At the LDA level, CdO in Fm$\bar{3}$m (remark: doubtful) shows a density of states within about 0.4 eV of the Fermi level of 0.042 states/eV per atom.